Computed values

Within PBE+D3(BJ), TaWS4 (P2/m) is found to have a mean distance from the W site to its 6 nearest neighbours of 2.429 Å. Within rev-vdW-DF2, SnWSe4 (P2/m) is found to have a mean distance from the W site to its 6 nearest neighbours of 2.555 Å. Within LDA, HfWNb2N4 (P2/m) is found to have a mean distance from the W site to its 6 nearest neighbours of 2.166 Å. WSi3O8 (C2/m) was studied in PBE, where its mean distance from the W site to its 6 nearest neighbours equals 1.994 Å. Within r²SCAN+rVV10, WPtSe4 (P2/m) is found to have a mean distance from the W site to its 6 nearest neighbours of 2.538 Å. WHf2SiO8 (P2) was studied in PBE, where its mean distance from the W site to its 6 nearest neighbours equals 2.021 Å.